DFT results

Calculations on PbGe5C6 (#156) with GFN1-xTB (tight binding) yield a lowest optical phonon at the zone centre (negative if imaginary) of 51.55 cm⁻¹.